Simulation summary

We ran PBEsol on HSE06 geometries on a defect pair of a vanadium-for-Si substitution and antisite C on the Si sublattice in 4H-carborundum (4H polytype, q = -1, S = 1, Si(k)–Si(k) sites, near-C1 symmetry) and found that its net spin on all the C atoms is 0.12 electrons, its net spin on all the Si atoms is 0.21 electrons and its net spin on all the V atoms is 1.67 electrons.